Crystal & Space group & System & Method & Result \\
\hline
AlGaO$_{3}$ & #8 & biaxial ε$_{∥}$ = -2%, (100) plane & SevenNet-l3i5 (machine-learned potential) & energy relative to the unstrained cell 6.943 meV/atom; mean in-plane stress, positive in tension -5.488 GPa \\
ordered Ba$_{0.5}$Sr$_{0.5}$ZrO$_{3}$ & #123 & uniaxial [001] strain of +1.6% & r2SCAN & energy relative to the unstrained cell 3.136 meV/atom; uniaxial stress, positive in tension 4.423 GPa \\
A-La$_{2}$O$_{3}$ & - & biaxial ε$_{∥}$ = -3%, (0001) plane & PBEsol & energy relative to the unstrained cell 23.38 meV/atom; mean in-plane stress, positive in tension -7.954 GPa \\
GeO$_{6}$Si$_{2}$ & #21 & biaxial ε$_{∥}$ = -1.6%, (001) plane & rigid-ion Morse (force field) & energy relative to the unstrained cell 3.159 meV/atom; mean in-plane stress, positive in tension -2.138 GPa \\
Fe$_{2}$GeO$_{4}$ & #227 & biaxial ε$_{∥}$ = +2.4%, (110) plane & MACE-MPA-0 (machine-learned potential) & energy relative to the unstrained cell 8.683 meV/atom; mean in-plane stress, positive in tension 5.240 GPa \\
ordered Sn$_{0.5}$Ge$_{1.5}$SiN$_{4}$ & #6 & uniaxial [100] strain of -0.5% & MACE-MPA-0 (machine-learned potential) & energy relative to the unstrained cell 0.164 meV/atom; uniaxial stress, positive in tension -0.846 GPa \\
gahnite (Al$_{2}$O$_{4}$Zn) & - & biaxial ε$_{∥}$ = -1.6%, (001) plane & PET-OMAD-S+D3(BJ) (machine-learned potential) & energy relative to the unstrained cell 4.158 meV/atom; mean in-plane stress, positive in tension -4.485 GPa \\
KLaS$_{4}$Si & #11 & biaxial ε$_{∥}$ = -1.2%, (001) plane & PBEsol & energy relative to the unstrained cell 1.589 meV/atom; mean in-plane stress, positive in tension -0.798 GPa \\
AlIrRuTi & #99 & uniaxial [001] strain of +3%, laterally clamped & PET-MAD-S 1.6 (machine-learned potential) & energy relative to the unstrained cell 14.90 meV/atom; uniaxial stress, positive in tension 10.69 GPa \\
O$_{8}$Ti$_{3}$W & #10 & under +2.25% shear between [010] and [001] & PBEsol & energy relative to the unstrained cell 1.850 meV/atom; shear stress 2.477 GPa \\
ordered W$_{0.75}$Mo$_{0.25}$S$_{2}$ & #187 & (0001) biaxial strain, ε$_{∥}$ = +4.5%, ε$_{⊥}$ = 0 & PBE+D3(BJ) & energy relative to the unstrained cell 59.21 meV/atom; mean in-plane stress, positive in tension 11.36 GPa \\
AlGaO$_{6}$Zn$_{3}$ & #160 & uniaxial [0001] strain of -3% & SevenNet-0 (machine-learned potential) & energy relative to the unstrained cell 6.880 meV/atom; uniaxial stress, positive in tension -6.414 GPa \\
NiSn$_{2}$Zn & #164 & biaxial ε$_{∥}$ = -0.5%, (11$\bar{2}$0) plane & PET-OMat-S (machine-learned potential) & energy relative to the unstrained cell 0.402 meV/atom; mean in-plane stress, positive in tension -0.647 GPa \\
3C-SiC & F-43m & +3% biaxial strain in the (001) plane & GFN1-xTB (tight binding) & energy relative to the unstrained cell 21.27 meV/atom; mean in-plane stress, positive in tension 9.823 GPa \\
ordered PdGe$_{0.5}$Si$_{0.5}$ & #26 & uniaxial [001] strain of -1% & PBEsol & energy relative to the unstrained cell 0.826 meV/atom; uniaxial stress, positive in tension -1.774 GPa \\
GeSi$_{5}$W$_{3}$ & #8 & under +3% shear between [001] and [010] & PBE & energy relative to the unstrained cell 7.733 meV/atom; shear stress 5.860 GPa \\